Simulation summary

LDA gives IrCuAl2 (Cmme) (-2.4% uniaxial strain along [010]) a calculated band gap of 0.00 eV.